First-principles data

Ge(110), with one H on each top Ge atom, after adsorbing 4.4 HF per nm², 1.36 nm² cell | r²SCAN+rVV10 (remark: a rebuilt layer, which a real surface needn't reach; from a provisional projection) | mean ICOHP of the intact back bonds to Ge before the modification (surface Ge bonded to 1 H of the added atoms): -5.26 eV | mean ICOHP of the intact back bonds to Ge after the modification (surface Ge bonded to 1 H of the added atoms): -5.34 eV